Simulation summary

B6La (Pm-3m), biaxially strained by +3% in the (001) plane / MS2 / near-Fermi-level density of states (DOS, window half-width ≈ 0.2 eV): 0.133 states/eV per atom
ScTa (P4/mmm) / GGA-PBEsol (remark: without LO-TO splitting) / highest Γ-point phonon frequency: 141 1/cm
AlGa3P3Sb (Amm2) / r²SCAN / average volume per atom: 22 Å³/atom
In3N5Sc2 (R-3m) / GGA-PBEsol / enthalpy of formation: -1.0 eV/atom
SSeZn2 (P3m1), ordered, space group P3m1, 25% unlike pairs / GGA-PBEsol / average volume per atom: 21 Å³/atom
O4SiSn (P321) / HSE03 / computed lowest direct bandgap: 3.826 eV
hexagonal-diamond Ge, under biaxial strain of +3.6% in the (0001) plane, other dimensions fixed / rev-vdW-DF2 / E_strain: 28.04 meV atom⁻¹ / direction-averaged in-plane stress σip (positive for tension): 4.742 GPa
Se2SnZn (I4/mcm) / RPBE / average volume per atom: 24 Å³/atom
2H-MoTe2, biaxially strained by +2% in the (0001) plane / GW (G0W0@LDA) / computed band gap: 0.9 eV [measured: unstrained MoTe2 (P63/mmc): band gap = 1.0 eV (indirect, bulk)]
Co3Cu3Pt2 (P4mm), biaxially strained by -3% in the (001) plane / GGA-PBEsol / total magnetic moment per atom: 0.7 μB/atom
Sc2As2SeS3Te2, sheet, on the lattice of Sc2Sb2SeS3Te2 / GGA-PBEsol (remark: doubtful: the result may have an error that comes from the set-up or the analysis) / avg. 1NN shell distance (As site): 2.763 Å
PbBi2Te4, sheet / HSE03 / computed lowest direct bandgap: 1.502 eV